Simulation summary

| crystal | symmetry | method | compression modulus [GPa] |
|---|---|---|---|
| K2RbNaOI2 | I4mm | GGA-PBEsol | 15 |
| HfRuRh2B | P4/mmm | GGA-PBEsol | 253 |
| Ni2PtAu9 | C2/m | GGA-PBEsol | 187 |
| In3P2As | Pmn21 | PET-OMAD-S (machine-learned potential) | 61 |